At the r2SCAN meta-GGA level, ordered Zr₀.₅Ti₀.₅Rh₃ [P6₃/mmc] shows a density of 10.76 g/cm³, an energy above competing phases of 48 meV/atom, a cohesive energy of 6.03 eV/atom and a states at Fermi level of 0.98 per eV per atom.

At the r2SCAN meta-GGA level, TlScO3 [R3c] shows a density of 7.68 g/cm³, an energy above competing phases of 47 meV/atom and a cohesive energy of 5.20 eV/atom.

At the r2SCAN meta-GGA level, SrBe₂N₂ [I4/mcm] shows a density of 3.75 g/cm³, an energy above competing phases of -122 meV/atom and a cohesive energy of 5.02 eV/atom.

According to r2SCAN meta-GGA, MoSeS [P-6m2] has a density of 5.62 g/cm³, an energy above competing phases of 15 meV/atom and a cohesive energy of 4.55 eV/atom.